PBEsol gives magnesite (MgCO3) ((10-10)-plane biaxial strain: -0.8%) an energy relative to the unstrained cell of 1.029 meV/atom and a mean in-plane stress, positive in tension of -1.804 GPa.

rSCAN predicts that ZnSe (P6_3/mmc, No. 194) (remark: doubtful) has a density of states within about 0.2 eV of the Fermi level of 0.033 states/eV per atom.